Computed values

La2FeGaC (lanthanum iron gallium carbide) (P4/mmm)
functional: r2SCAN
density of states within about 0.4 eV of the Fermi level: 0.742 states/eV per atom
spin polarisation near the Fermi level: -4.71 %
shear modulus (Hill average): 35.51 GPa
Young's modulus (Hill average): 88.21 GPa
elastic constant C11: 142.8 GPa
elastic constant C12: 26.42 GPa

FeCoB2 (iron cobalt boride) (Amm2), Co-site Ni, (100) biaxial strain ε∥ = +2% (ordered-cell indexing), 16.7% Ni
functional: BLYP
density of states within about 0.4 eV of the Fermi level: 0.630 states/eV per atom
spin polarisation near the Fermi level: -17.35 %
net spin moment of the cell: 4.796 μB
largest spin moment on one atom: 0.965 μB